First-principles data

## (1̄11) face of bare monoclinic HfO₂, ordered monolayer of the thiol C11H25NS (R-SH → RS* + H*, R = 11-aminoundecyl, H* on a surface anion), 2.29 molecules per nm², 1 per cell
rev-vdW-DF2 results
remark: not checked against measurements
ΔE_rxn per molecule (vs uncoated surface + gas, negative if favourable): -2.50 eV
reaction energy per unit area relative to the uncoated surface and gas-phase molecules (negative = favorable): -5.7 eV/nm²

## adsorbate-free Cu(100) surface, ordered monolayer of the carboxylic acid C13H26O2 (R-COOH → RCOO* + ½ H2, R = dodecyl), 3.94 molecules per nm², 1 per cell
r2SCAN+rVV10 on rev-vdW-DF2 geometries results
remark: not checked against measurements
ΔE_rxn per molecule (vs uncoated surface + gas, negative if favourable): -2.19 eV
work function of the bare surface: 4.66 eV

## clean Cu₂O(111) surface, ordered monolayer of the phosphonic acid C11H25O3P (R-PO(OH)2 → RPO3H* + H*, R = undecyl, H* on a surface anion), 3.23 molecules per nm², 1 per cell
rev-vdW-DF2 results
remark: not checked against measurements; a non-stoichiometric surface may be more stable; includes a rearrangement of the surface
ΔE_rxn per molecule (vs uncoated surface + gas, negative if favourable): -2.98 eV
reaction energy per unit area relative to the uncoated surface and gas-phase molecules (negative = favorable): -9.6 eV/nm²

## adsorbate-free W(110) surface, ordered monolayer of the phosphonic acid C11H25O4P (R-PO(OH)2 → RPO3H* + ½ H2, R = 11-hydroxyundecyl), 4.72 molecules per nm², 1 per cell
optB88-vdW on rev-vdW-DF2 geometries results
remark: not checked against measurements
ΔE_rxn per molecule (vs uncoated surface + gas, negative if favourable): -4.25 eV

## bare Mo(110), ordered monolayer of the phosphonic acid C10H6F17O3P (R-PO(OH)2 → RPO3H* + ½ H2, R = 1H,1H,2H,2H-perfluorodecyl), 2.38 molecules per nm², 1 per cell
optB88-vdW on rev-vdW-DF2 geometries results
remark: not checked against measurements
ΔE_rxn per molecule (vs uncoated surface + gas, negative if favourable): -3.81 eV

## bare (0001)-oriented α-Al₂O₃ substrate, ordered monolayer of the phosphonic acid C6H7O3P (R-PO(OH)2 → RPO3H* + H*, R = phenyl, H* on a surface anion), 3.41 molecules per nm², 2 per cell
BEEF-vdW on rev-vdW-DF2 geometries results
remark: not checked against measurements; protons moved, so the layer isn't quite the equation's product; includes a rearrangement of the surface
ΔE_rxn per molecule (vs uncoated surface + gas, negative if favourable): -3.62 eV

## bare Co(0001), ordered monolayer of the amine C6H7N (R-NH2 → RNH2*, R = phenyl), 3.17 molecules per nm², 1 per cell
optB88-vdW on rev-vdW-DF2 geometries results
remark: not checked against measurements
ΔE_rxn per molecule (vs uncoated surface + gas, negative if favourable): -1.23 eV

## adsorbate-free Ru(0001) surface, ordered monolayer of the alcohol C18H38O (R-OH → RO* + ½ H2, R = octadecyl), 3.97 molecules per nm², 1 per cell
r2SCAN+rVV10 on rev-vdW-DF2 geometries results
remark: not checked against measurements
ΔE_rxn per molecule (vs uncoated surface + gas, negative if favourable): -2.36 eV
work function of the bare surface: 5.17 eV

## TiO₂(101) (anatase, clean surface), ordered monolayer of the phosphonic acid C12H11O3P (R-PO(OH)2 → RPO3H* + H*, R = biphenyl-4-yl, H* on a surface anion), 2.58 molecules per nm², 1 per cell
BEEF-vdW on rev-vdW-DF2 geometries results
remark: not checked against measurements
ΔE_rxn per molecule (vs uncoated surface + gas, negative if favourable): -2.08 eV

## bare wurtzite ZnO(10-10), ordered monolayer of the thiol C4H10S (R-SH → RS* + H*, R = butyl, H* on a surface anion), 4.47 molecules per nm², 3 per cell
BEEF-vdW on rev-vdW-DF2 geometries results
remark: not checked against measurements
ΔE_rxn per molecule (vs uncoated surface + gas, negative if favourable): -1.76 eV

## clean TiN(100) surface, ordered monolayer of the phosphonic acid C4H11O3P (R-PO(OH)2 → RPO3H* + ½ H2, R = butyl), 3.74 molecules per nm², 1 per cell
r2SCAN+rVV10 on rev-vdW-DF2 geometries results
remark: not checked against measurements
ΔE_rxn per molecule (vs uncoated surface + gas, negative if favourable): -3.64 eV
work function of the bare surface: 2.79 eV

## (1̄11) face of bare monoclinic ZrO₂, ordered monolayer of the thiol C6H6S (R-SH → RS* + H*, R = phenyl, H* on a surface anion), 4.51 molecules per nm², 2 per cell
optB88-vdW on rev-vdW-DF2 geometries results
remark: not checked against measurements; protons moved, so the layer isn't quite the equation's product
ΔE_rxn per molecule (vs uncoated surface + gas, negative if favourable): -1.49 eV

## Si(100)-(2×1), with one H on each dimer atom, ordered monolayer of the alkene C14H12 (Si-H* + R-CH=CH2 → Si-CH2CH2R*, R = biphenyl-4-yl), 3.38 molecules per nm², 2 per cell
BEEF-vdW on rev-vdW-DF2 geometries results
remark: not checked against measurements
ΔE_rxn per molecule (vs uncoated surface + gas, negative if favourable): -1.60 eV

## (0001) face of α-quartz (SiO₂) carrying 9.7 geminal silanol groups per square nanometre, ordered monolayer of the aminosilane C15H35NOSi (O-H* + R-SiMe2(NMe2) → O-SiMe2R* + HNMe2, R = 11-hydroxyundecyl), 1.95 molecules per nm², 2 per cell
rev-vdW-DF2 results
remark: not checked against measurements
ΔE_rxn per molecule (vs uncoated surface + gas, negative if favourable): -1.26 eV
reaction energy per unit area relative to the uncoated surface and gas-phase molecules (negative = favorable): -2.5 eV/nm²

## (001) face of bare monoclinic WO₃, ordered monolayer of the carboxylic acid C19H38O2 (R-COOH → RCOO* + H*, R = octadecyl, H* on a surface anion), 1.84 molecules per nm², 1 per cell
r2SCAN+rVV10 on rev-vdW-DF2 geometries results
remark: not checked against measurements; protons moved, so the layer isn't quite the equation's product
ΔE_rxn per molecule (vs uncoated surface + gas, negative if favourable): -2.74 eV